{"compound": "V₃Co", "space_group": "Pm3̄n, #223", "system": "crystal structure from r2SCAN", "method": "r2SCAN + Boltzmann transport with a constant mean free path", "remark": "this method missed its lab check", "apparent carrier density from the size of the mean Hall coefficient at 295 K [×10²² cm⁻³]": 5.89, "Hall mobility at 295 K per nm of mean free path [cm²/(V s)]": 0.763}
{"compound": "ZrCuSn", "space_group": "Pnma, #62", "system": "crystal structure from r2SCAN, cell edges b, a, c in order of increasing length", "method": "r2SCAN + Boltzmann transport with a constant mean free path", "remark": "this method missed its lab check; so anisotropic that a polycrystal's value can lie far from the mean", "apparent carrier density from the size of the mean Hall coefficient at 295 K [×10²² cm⁻³]": 1.12, "Hall mobility at 295 K per nm of mean free path [cm²/(V s)]": 2.58}
{"compound": "Ba₃Pb₅", "space_group": "Cmcm, #63", "system": "crystal structure from r2SCAN, cell edges b, a, c in order of increasing length", "method": "r2SCAN+SOC + Boltzmann transport with a constant mean free path", "remark": "the same calculation in r2SCAN missed its lab check", "apparent carrier density from the size of the mean Hall coefficient at 295 K [×10²² cm⁻³]": 0.722, "Hall mobility at 295 K per nm of mean free path [cm²/(V s)]": 1.63}
{"compound": "L12 Pt3Zn", "space_group": "Pm-3m", "system": "r2SCAN structure", "method": "r2SCAN + Boltzmann transport with a constant mean free path", "remark": "this method missed its lab check", "apparent carrier density from the size of the mean Hall coefficient at 295 K [×10²² cm⁻³]": 10.2, "Hall mobility at 295 K per nm of mean free path [cm²/(V s)]": 0.918}
{"compound": "TiPdGe", "space_group": "Pnma", "system": "r2SCAN structure, axes b < a < c", "method": "LAK + Boltzmann transport with a constant mean free path", "remark": "the same calculation in r2SCAN missed its lab check; its Fermi surface is small, so slight doping could change this greatly", "apparent carrier density from the size of the mean Hall coefficient at 295 K [×10²² cm⁻³]": 0.129, "Hall mobility at 295 K per nm of mean free path [cm²/(V s)]": 2.95}
{"compound": "θ-CuAl2", "space_group": "I4/mcm", "system": "r2SCAN structure", "method": "HSE06 + Boltzmann transport with a constant mean free path", "remark": "the same calculation in r2SCAN missed its lab check", "apparent carrier density from the size of the mean Hall coefficient at 295 K [×10²² cm⁻³]": 9.45, "Hall mobility at 295 K per nm of mean free path [cm²/(V s)]": 0.856}
{"compound": "AuCd₃", "space_group": "P6₃cm, #185", "system": "crystal structure from r2SCAN", "method": "HSE06 + Boltzmann transport with a constant mean free path", "remark": "the same calculation in r2SCAN missed its lab check", "apparent carrier density from the size of the mean Hall coefficient at 295 K [×10²² cm⁻³]": 5.42, "Hall mobility at 295 K per nm of mean free path [cm²/(V s)]": 0.730}
{"compound": "YRh₂Ge₂", "space_group": "I4/mmm, #139", "system": "crystal structure from r2SCAN", "method": "r2SCAN+SOC + Boltzmann transport with a constant mean free path", "remark": "the same calculation in r2SCAN missed its lab check", "apparent carrier density from the size of the mean Hall coefficient at 295 K [×10²² cm⁻³]": 2.56, "Hall mobility at 295 K per nm of mean free path [cm²/(V s)]": 1.49}
{"compound": "Zr3Pd4", "space_group": "R-3", "system": "r2SCAN structure", "method": "HSE06 + Boltzmann transport with a constant mean free path", "remark": "the same calculation in r2SCAN missed its lab check", "apparent carrier density from the size of the mean Hall coefficient at 295 K [×10²² cm⁻³]": 1.48, "Hall mobility at 295 K per nm of mean free path [cm²/(V s)]": 1.95}
{"compound": "beta-dimolybdenum nitride", "system": "crystal structure from r2SCAN", "method": "r2SCAN+SOC + Boltzmann transport with a constant mean free path", "remark": "the same calculation in r2SCAN missed its lab check; the lattice has imaginary phonons at 295 K in one or more functionals", "apparent carrier density from the size of the mean Hall coefficient at 295 K [×10²² cm⁻³]": 3.94, "Hall mobility at 295 K per nm of mean free path [cm²/(V s)]": 1.92}
{"compound": "Ni₂GeP", "space_group": "Pbcm, #57", "system": "r2SCAN-relaxed structure, c < b < a", "method": "HSE06 + Boltzmann transport with a constant mean free path", "remark": "the same calculation in r2SCAN missed its lab check", "apparent carrier density from the size of the mean Hall coefficient at 295 K [×10²² cm⁻³]": 15.6, "Hall mobility at 295 K per nm of mean free path [cm²/(V s)]": 0.376}
{"compound": "NbSe₃ (niobium triselenide)", "space_group": "P2₁/m, #11", "system": "crystal structure from r2SCAN, cell edges b, a, c in order of increasing length", "method": "HSE06 + Boltzmann transport with a constant mean free path", "remark": "the same calculation in r2SCAN missed its lab check; without dispersion, so weakly bound layers or chains may lie too far apart; so anisotropic that a polycrystal's value can lie far from the mean; numerically unsure, as it hardly conducts in one direction", "apparent carrier density from the size of the mean Hall coefficient at 295 K [×10²² cm⁻³]": 0.0931}